First-principles data

HSE run on Ca3Ru2Au (P4/mmm, no. 123) (remark: doubtful) finished: formation enthalpy = 0.07 eV per atom